Calculations on a (10-11) slab of Ag1 Mg6 Pt2 (space group P-3m1) (3.6-Å-thick slab) with DFT-HSE06 yield a calculated band gap of 0.00 eV.

Calculations on a (10-10)-oriented slab of Ag5 Al1 (approximately 9 Å in thickness, {11-20}-oriented in the parent hexagonal frame, lithium in place of the outermost silver) with vdW-DF3-opt1 yield a calculated band gap of 0.00 eV.

With DFT-HSE06, we obtain for In2GaAl2As5 (space group C2) a calculated band gap of 1.53 eV.

With HISS, we obtain for a (10-11) slab of Co6 Nb4 Ta3 (space group R-3m) (12.6-Å-thick slab) a calculated band gap of 0.00 eV.

With HSE06+D3(BJ), we obtain for ZrSnSe3Te (space group Cc) a calculated band gap of 0.45 eV.

Calculations on a (11-20) slab of Hg2 Yb1 (space group P6/mmm) (9.7-Å-thick slab) with DFT-PBEsol yield a calculated band gap of 0.00 eV.

With DFT-HSE06, we obtain for Ir4 Pt5 (space group I4/mmm) a calculated band gap of 0.00 eV.

Calculations on a 2D form of Cl1 Hg1 Te1 (space group P-1) (4-layer slab) with r2SCAN+D3(BJ) yield a calculated band gap of 1.02 eV.

With DFT-r2SCAN, we obtain for a (100) slab of In2 Sb4 Sn1 Zn1 (space group I-42m) (12.8-Å-thick slab) a calculated band gap of 0.52 eV.

Calculations on a (110) slab of ordered PbSnS0.5Se1.5 (space group P4mm) (6.0-Å-thick slab) with DFT-HSE06 yield a calculated band gap of 1.52 eV.

Calculations on Zn2SiF8 (space group C2/m) with DD-r2SCANH yield a calculated band gap of 10.48 eV.

With DFT-HSE06, we obtain for In1 Nb1 Rh2 V1 (space group I4mm) a calculated band gap of 0.00 eV.

Calculations on In2 Ir1 Rh1 (space group Fm-3m) with PBEsol+DMFT yield a calculated band gap of 0.00 eV.

With HISS, we obtain for a (11-20) slab of ordered In0.2Al0.8P0.8As0.2 (space group R3m) (7.9-Å-thick slab) a calculated band gap of 2.35 eV.

Calculations on ordered In0.375Ga0.625P0.5As0.5 (space group Cm) with B3LYP yield a calculated band gap of 1.48 eV.

With DFT-HSE06, we obtain for a (100)-oriented slab of As2 Au4 Ba1 (thickness t ≈ 12 Å (ordered-cell indices)) a calculated band gap of 0.00 eV.